Simulation summary

| Formula | Symmetry | Theory | Remark | Energy relative to the composition-weighted average of SbPS and BiPS in their P1 forms [meV atom⁻¹] |
|---|---|---|---|---|
| Bi1 P2 S2 Sb1 | No. 1 | LAK | doubtful: it includes the strain energy of another functional's geometry | -15.41 |